Relaxed structures from a DFT study of interstitial O near the interface of Al2O3 on GaN(0001)

They can include metastable forms and reference structures, such as a clean host or a free molecule. Learned potentials proposed many of the starting structures, and made any amorphous part.

A periodic cell (Al104Ga150H8N150O159, charge -1, net moment 1 μB), relaxed in HSE06:
571
Lattice="11.037 11.47 0 -11.92 11.47 0 -0.3313 -0.3754 23.6772" pbc="T T T"
N -3.617 5.496 0.048
N 0.791 10.085 0.029
N -4.064 16.977 0.044
N 0.35 21.563 0.04
N 2.525 4.004 0.08
N -0.524 4.783 0.128
N -4.521 8.55 0.149
N -3.185 13.93 0.102
N 8.299 13.928 0.118
N 2.089 15.483 0.087
N -0.972 16.272 0.088
N 0.335 1.689 0.2
N 4.748 6.266 0.163
N 1.681 7.06 0.247
N 6.963 8.559 0.15
N -7.576 9.367 0.19
N 3.906 9.364 0.183
N -5.386 11.642 0.227
N 6.099 11.648 0.229
N -0.108 13.163 0.176
N 4.306 17.739 0.176
N -1.435 7.825 0.284
N -2.329 10.88 0.282
N 9.152 10.895 0.287
N 1.242 18.539 0.259
N -1.879 19.315 0.302
Ga -8.935 10.629 0.742
Ga 2.544 10.629 0.729
Ga -6.761 12.956 0.671
Ga 4.719 12.958 0.668
Ga -9.762 13.665 0.704
Ga 1.715 13.671 0.684
Ga -1.448 14.499 0.738
Ga -4.564 15.214 0.666
Ga 6.91 15.209 0.678
Ga -7.608 15.941 0.749
Ga -1.004 3.009 0.776
Ga 1.224 5.242 0.801
Ga -1.903 6.001 0.803
Ga -4.926 6.749 0.774
Ga 3.48 7.57 0.806
Ga 0.339 8.355 0.822
Ga -5.811 9.829 0.823
Ga 5.671 9.834 0.817
Ga -0.517 11.344 0.778
Ga -3.624 12.207 0.834
Ga 3.868 15.944 0.758
Ga 0.77 16.717 0.787
Ga -2.342 17.477 0.791
Ga -5.366 18.224 0.769
Ga 3.037 19.045 0.822
Ga -0.1 19.831 0.836
Ga -0.955 22.809 0.801
Ga -2.798 9.074 0.873
Ga 8.682 9.089 0.888
Ga 7.857 12.205 0.857
N 1.673 13.686 2.648
N 2.111 2.207 2.675
N -0.978 2.977 2.727
N 4.305 4.495 2.711
N 1.227 5.266 2.742
N -4.949 6.789 2.734
N 6.528 6.795 2.73
N 3.435 7.56 2.74
N -8.939 10.628 2.709
N 2.545 10.63 2.693
N -0.529 11.385 2.72
N 10.953 11.38 2.744
N -6.738 12.919 2.661
N 4.751 12.923 2.654
N -1.423 14.459 2.693
N -4.526 15.207 2.67
N 6.954 15.204 2.68
N 3.866 15.966 2.72
N 0.783 16.74 2.736
N -2.308 17.493 2.747
N -1.866 6.017 2.753
N 0.352 8.332 2.756
N -2.76 9.085 2.792
N 8.722 9.099 2.81
N -5.831 9.86 2.76
N 5.656 9.864 2.75
N -3.64 12.174 2.758
N 7.846 12.169 2.783
N 2.996 19.038 2.759
N -0.087 19.808 2.771
Ga 3.878 9.354 3.339
Ga -8.488 12.412 3.342
Ga 2.993 12.426 3.314
Ga -0.088 13.191 3.32
Ga -6.278 14.691 3.329
Ga 5.198 14.692 3.339
Ga 0.353 1.703 3.362
Ga 2.55 3.981 3.362
Ga -0.536 4.754 3.389
Ga -3.638 5.504 3.364
Ga 4.762 6.277 3.354
Ga 1.674 7.048 3.384
Ga -1.422 7.807 3.38
Ga -4.524 8.572 3.402
Ga 6.956 8.574 3.403
Ga -7.609 9.363 3.371
Ga 0.794 10.119 3.372
Ga -2.315 10.887 3.357
Ga 9.178 10.891 3.401
Ga -5.414 11.663 3.361
Ga 6.063 11.663 3.368
Ga -3.19 13.963 3.357
Ga 8.284 13.961 3.376
Ga 2.104 15.454 3.358
Ga -0.98 16.226 3.382
Ga -4.079 16.976 3.354
Ga 4.321 17.748 3.363
Ga 1.23 18.517 3.392
Ga -1.862 19.278 3.387
Ga 0.354 21.587 3.403
N 0.348 1.699 5.319
N 2.54 3.989 5.321
N -0.534 4.754 5.343
N -3.627 5.523 5.317
N 4.758 6.292 5.308
N 1.665 7.045 5.332
N -1.415 7.812 5.331
N -4.512 8.591 5.343
N 6.969 8.591 5.344
N 3.89 9.341 5.277
N -7.61 9.362 5.322
N 0.787 10.118 5.314
N -2.326 10.88 5.29
N 9.183 10.889 5.349
N -5.407 11.659 5.309
N 6.071 11.66 5.319
N -8.496 12.413 5.302
N 2.992 12.439 5.261
N -0.087 13.2 5.264
N -3.173 13.947 5.316
N 8.298 13.947 5.333
N -6.276 14.7 5.29
N 5.204 14.702 5.301
N 2.1 15.46 5.32
N -0.977 16.227 5.336
N -4.071 16.992 5.306
N 4.319 17.765 5.317
N 1.224 18.517 5.341
N -1.856 19.284 5.337
N 0.343 21.582 5.346
Ga 4.318 4.503 5.927
Ga 6.53 6.798 5.947
Ga 3.433 7.572 5.944
Ga 2.59 10.648 5.871
Ga -0.566 11.429 5.877
Ga -3.633 12.16 5.95
Ga -6.733 12.924 5.947
Ga -4.508 15.211 5.946
Ga 3.871 15.975 5.933
Ga -0.088 -0.078 5.992
Ga 2.105 2.207 5.975
Ga -0.969 2.969 5.982
Ga -4.073 3.745 5.958
Ga 1.226 5.266 5.991
Ga -1.864 6.031 5.969
Ga -4.947 6.803 5.953
Ga -8.046 7.573 5.952
Ga 0.346 8.326 5.959
Ga -2.731 9.1 5.962
Ga 8.746 9.096 5.971
Ga -5.841 9.877 5.955
Ga 5.636 9.874 5.954
Ga -8.931 10.635 5.972
Ga 7.842 12.157 5.965
Ga 4.738 12.927 5.963
Ga 1.66 13.672 5.975
Ga -1.403 14.439 5.986
Ga 0.783 16.733 5.989
Ga -2.308 17.498 5.963
Ga -0.096 19.795 5.985
N 2.623 10.643 7.772
N -0.598 11.438 7.776
N -0.075 -0.087 7.946
N 2.097 2.207 7.935
N -0.959 2.959 7.943
N -4.065 3.752 7.909
N 4.314 4.516 7.872
N -1.861 6.033 7.92
N -4.933 6.827 7.897
N 6.537 6.818 7.891
N -8.049 7.584 7.902
N 3.42 7.575 7.895
N 0.356 8.345 7.935
N -2.706 9.092 7.913
N 8.764 9.099 7.92
N -5.839 9.89 7.901
N 5.638 9.887 7.902
N -8.941 10.638 7.919
N 7.845 12.148 7.919
N -3.632 12.15 7.902
N -6.744 12.929 7.893
N 4.721 12.931 7.913
N 1.654 13.667 7.939
N -1.385 14.426 7.945
N -4.503 15.216 7.893
N 3.872 15.992 7.88
N -2.313 17.499 7.911
N -0.092 19.79 7.938
N 1.216 5.272 7.962
N 0.779 16.736 7.961
Ga 0.802 10.193 8.279
Ga -2.742 2.461 8.538
Ga 2.572 3.986 8.545
Ga -6.705 6.312 8.492
Ga 4.764 6.308 8.49
Ga -4.489 8.632 8.518
Ga 6.976 8.622 8.508
Ga -7.606 9.375 8.535
Ga 3.855 9.374 8.512
Ga -2.271 10.892 8.541
Ga -3.167 13.932 8.532
Ga -6.278 14.711 8.503
Ga 5.188 14.711 8.512
Ga 2.127 15.445 8.548
Ga 0.352 1.676 8.628
Ga -0.571 4.754 8.587
Ga -3.632 5.544 8.554
Ga 1.671 7.071 8.589
Ga -1.4 7.804 8.594
Ga -10.685 10.092 8.604
Ga 9.191 10.887 8.572
Ga -5.401 11.683 8.551
Ga 6.057 11.682 8.556
Ga -8.491 12.41 8.581
Ga 2.941 12.373 8.625
Ga -1.015 16.222 8.581
Ga -4.077 17.002 8.551
Ga 1.239 18.531 8.573
Ga -1.856 19.265 8.578
Ga -0.075 13.092 8.672
O 1.016 11.099 9.815
N 4.766 6.335 10.414
N -6.679 6.352 10.416
N 6.972 8.681 10.439
N -6.283 14.734 10.43
N -2.737 2.463 10.477
N 2.61 3.959 10.508
N -3.671 5.547 10.515
N -1.415 7.718 10.55
N -4.457 8.697 10.451
N -7.606 9.395 10.473
N 3.803 9.402 10.46
N -2.184 10.894 10.492
N 9.216 10.9 10.519
N -5.402 11.732 10.497
N 6.042 11.73 10.522
N -8.502 12.4 10.535
N -3.175 13.946 10.469
N 5.205 14.761 10.45
N 2.169 15.481 10.517
N -4.114 17.015 10.51
N -1.86 19.252 10.528
N 0.353 1.639 10.626
N -0.604 4.733 10.566
N 1.69 6.977 10.571
N -10.668 10.036 10.565
N 3.019 12.477 10.599
N -1.052 16.269 10.556
N 1.262 18.521 10.558
N -0.122 13.21 10.681
Ga -4.07 3.741 11.039
Ga 1.231 5.173 11.026
Ga 5.593 9.924 11.045
Ga 0.777 16.709 11.01
Ga -1.001 2.921 11.149
Ga 4.383 4.564 11.071
Ga -4.948 6.908 11.081
Ga 6.503 6.879 11.058
Ga -7.981 7.613 11.078
Ga 3.462 7.607 11.093
Ga -2.655 9.135 11.095
Ga 8.758 9.125 11.081
Ga -5.825 9.945 11.068
Ga -3.584 12.147 11.15
Ga -4.523 15.197 11.054
Ga 3.943 16.068 11.078
Ga -8.927 10.621 11.199
Ga 2.47 10.661 11.199
Ga 7.842 12.148 11.165
Ga -6.748 12.995 11.164
Ga 4.728 13.036 11.158
Ga -9.783 13.673 11.208
Ga 1.664 13.721 11.205
Ga -1.461 14.462 11.163
Ga -0.106 19.73 11.231
Ga -1.964 6 11.281
Ga -11.986 11.276 11.286
Ga -0.415 11.278 11.294
Ga -2.4 17.524 11.272
Ga 0.294 8.024 11.414
N 0.805 9.777 11.547
H -3.559 12.079 12.689
H 7.868 12.134 12.706
O -4.846 7.446 12.838
O 6.585 7.385 12.822
O 0.693 16.499 12.844
O 1.092 5.01 12.865
O 3.875 7.478 12.893
O -7.583 7.554 12.877
O -2.335 8.999 12.933
O 5.332 9.933 12.871
O -6.144 10.028 12.882
O -7.097 13.391 12.943
O -4.581 14.841 12.879
O 6.899 14.886 12.876
O -7.151 16.223 12.919
O 4.351 16.326 12.933
O -2.861 20.462 12.909
O 4.334 13.577 12.976
O 1.85 2.443 13.051
O -1.083 2.985 13.09
O -2.453 6.134 13.14
O -8.922 10.847 13.08
O 1.465 13.948 13.141
O -1.511 14.513 13.088
O -2.926 17.635 13.115
O -0.212 19.372 13.129
O -0.694 22.197 13.084
O 2.628 11.04 13.162
O 0.172 7.773 13.332
O -0.368 10.969 13.303
Al -3.281 7.718 13.685
Al -3.781 19.164 13.654
Al 0.512 3.558 13.805
Al 5.31 8.322 13.808
Al -6.156 8.42 13.809
Al -6.288 14.76 13.75
Al 5.251 14.931 13.769
Al 0.098 15.052 13.803
Al -2.748 2.903 13.903
Al 4.032 6.038 13.923
Al -7.318 10.923 13.948
Al -3.168 14.38 13.906
Al 3.571 17.608 13.923
Al 0.393 17.89 13.897
Al 0.832 6.313 14.032
Al 4.201 10.779 13.96
Al -0.86 9.329 14.083
Al 2.918 13.659 14.125
Al -1.362 20.687 14.052
Al -10.344 11.144 14.287
Al 1.153 11.28 14.382
Al -9.06 13.862 14.534
O -3.226 12.795 14.749
O 8.217 12.792 14.744
O -0.815 16.939 14.748
O 2.45 6.151 14.792
O 1.975 17.712 14.761
O -0.315 5.171 14.855
Al -2.174 5.73 14.924
O 6.965 8.603 14.859
O -4.494 8.65 14.871
Al -2.591 17.244 14.909
O -6.376 6.904 15.038
O -7.24 9.436 14.974
O 4.267 9.355 14.997
O -6.361 11.944 15.019
O 5.075 11.938 14.957
O -7.773 15.041 15.008
O 3.72 15.047 14.999
O 5.101 6.828 15.053
O -1.917 7.584 15.139
O -2.334 19.148 15.097
O 0.428 0.79 15.167
O -2.513 4.013 15.205
O 9.457 10.256 15.212
O -8.849 12.202 15.205
O -5.223 14.44 15.228
O 6.244 14.44 15.219
O -2.903 15.502 15.197
O 0.276 21.119 15.227
O 0.756 9.716 15.26
O -2.003 10.24 15.293
O 2.628 12.318 15.274
O 0.043 12.358 15.31
O 1.376 3.128 15.369
Al -1.712 11.98 15.364
Al 9.714 11.974 15.356
O 0.394 14.921 15.55
Al -4.861 12.636 15.6
Al 6.579 12.612 15.558
O -3.984 5.915 15.701
O -4.389 17.398 15.661
Al 7.999 9.595 15.936
Al -3.504 9.65 15.979
Al -4.974 7.335 16.125
Al 6.513 7.302 16.13
Al -4.017 4.202 16.331
Al -4.42 15.684 16.306
Al 2.421 6.465 16.535
O 7.25 11.053 16.52
Al -7.396 12.297 16.503
Al 4.044 12.322 16.508
Al -0.559 16.303 16.459
Al 1.92 17.898 16.533
Al 0.632 1.964 16.637
O -4.221 11.102 16.576
Al -0.192 5.036 16.651
Al -7.447 9.126 16.653
Al 4.065 9.131 16.69
Al 0.102 13.499 16.727
Al -7.559 15.413 16.737
Al 3.897 15.399 16.734
O -1.143 1.434 16.83
O -8.951 8.179 16.846
O 0.745 6.446 16.88
O 2.568 8.2 16.863
Al 0.981 9.133 16.897
O -1.637 12.85 16.903
Al 0.54 20.622 16.886
O -1.764 5.812 16.997
Al -1.884 7.595 17.028
O -2.17 17.244 16.961
O 0.309 17.702 17.007
Al -2.28 19.019 17.025
O -3.526 8.278 17.117
O -3.935 19.718 17.098
O -5.77 12.906 17.212
O 5.716 12.875 17.165
O -6.178 8.04 17.347
O -8.104 13.821 17.288
O 3.391 13.828 17.339
O 3.243 5.195 17.435
O 5.326 8.025 17.356
O -0.696 8.859 17.442
O 5.48 15.939 17.392
O -5.991 15.985 17.372
O 2.829 16.674 17.421
O -1.127 20.326 17.423
O -0.022 3.531 17.522
O -7.516 10.732 17.453
O 3.974 10.745 17.451
O -0.652 14.976 17.699
O -2.966 3.798 17.798
O -3.438 15.258 17.806
Al -1.906 2.44 18.026
Al 6.713 11.801 18.039
Al -4.766 11.849 18.094
O -10.419 12.861 18.125
Al -2.322 13.936 18.087
O 1.047 12.913 18.201
O -9.921 9.87 18.475
O 1.554 9.869 18.484
Al -2.422 5.343 18.72
O 8.058 12.623 18.727
Al -2.834 16.797 18.688
O -3.439 12.66 18.808
O -1.785 7.214 19.028
Al -8.616 13.789 18.977
Al 2.817 13.793 18.998
O -2.196 18.674 18.998
Al -6.423 7.672 19.063
Al 5.074 7.67 19.076
Al -1.213 9.281 19.122
Al -1.647 20.752 19.099
O -5.581 10.787 19.246
O 5.908 10.786 19.234
Al -10.397 11.452 19.215
Al 1.071 11.454 19.234
Al -6.016 16.105 19.194
Al 5.435 16.099 19.21
Al -7.397 10.646 19.347
O -0.641 10.994 19.326
O -1.08 22.478 19.291
Al 0.305 3.451 19.395
O 2.129 3.666 19.363
Al 2.935 5.306 19.381
O -6.835 6.009 19.435
O 4.651 6.007 19.437
O -7.745 8.81 19.422
O 3.745 8.81 19.411
O -2.803 10.1 19.368
O 8.684 10.101 19.361
Al 4.086 10.652 19.355
O 1.666 15.165 19.372
Al 2.477 16.789 19.376
O -0.924 2.179 19.511
O -0.77 4.948 19.46
O 1.676 6.636 19.455
Al -0.165 14.908 19.473
O 1.236 18.121 19.493
Al 1.941 8.443 19.645
O -8.529 12.072 19.602
O 2.95 12.066 19.614
O -1.379 13.619 19.622
O -1.276 16.397 19.643
O -3.952 5.191 19.716
Al -2.077 11.943 19.703
Al 9.411 11.95 19.676
O 4.349 14.748 19.706
O -7.119 14.751 19.674
O -4.383 16.684 19.707
Al 1.491 19.92 19.654
Al -0.194 6.656 19.819
Al -0.631 18.128 19.825
O -5 8.089 19.94
O 6.493 8.099 19.95
Al -4.379 9.678 19.864
Al 7.111 9.687 19.871
O 0.118 8.492 20.085
O -0.33 19.984 20.08
O -10.352 11.199 21.136
O 1.136 11.183 21.146
O 0.532 3.613 21.319
O 3.044 5.13 21.306
O -7.511 10.62 21.322
O 3.98 10.614 21.32
O 2.604 16.604 21.315
O -2.631 12.069 21.434
O 8.865 12.096 21.408
O -5.203 13.551 21.352
O 6.288 13.573 21.359
O 0.101 15.073 21.359
O 2.042 8.648 21.464
O -9.448 8.666 21.474
O -6.114 16.24 21.538
O 5.361 16.249 21.55
O -2.517 3.855 21.592
O -0.696 6.309 21.561
O -4.251 9.74 21.635
O 7.239 9.76 21.639
O 2.953 13.75 21.558
O -8.517 13.753 21.552
Al -6.683 14.414 21.56
Al 4.79 14.419 21.562
O -2.984 15.327 21.601
Al -4.319 16.604 21.645
O -1.099 17.844 21.594
Al -3.883 5.123 21.659
O -3.466 6.912 21.728
O 4.829 7.641 21.744
O -1.457 9.247 21.741
Al -8.759 11.924 21.673
Al 2.724 11.921 21.67
O -3.892 18.396 21.732
O -6.661 7.643 21.751
Al 0.473 9.584 21.759
Al -1.327 16.021 21.843
O -1.893 20.746 21.752
Al 0.026 21.066 21.763
Al 2.234 3.637 21.866
Al -0.872 4.513 21.922
Al -4.859 8.058 21.887
Al 6.634 8.068 21.892
Al -3.583 13.598 21.889
Al 7.901 13.604 21.908
Al 1.798 15.116 21.878
Al 4.48 5.892 21.977
Al -7.823 9.006 22.012
Al 3.664 9.001 22.007
Al 4.031 17.367 21.989
Al -1.857 7.514 22.136
Al -2.729 10.453 22.143
Al 8.759 10.479 22.146
Al -2.288 19.011 22.154
H -0.459 12.773 22.834
H -0.018 1.295 22.858
H 1.344 6.706 22.906
H -5.687 11.236 22.885
H 5.809 11.244 22.888
H 0.898 18.194 22.919
N 2.653 11.982 23.646
N -8.83 11.983 23.652
N -6.664 14.338 23.654
N 4.815 14.341 23.657
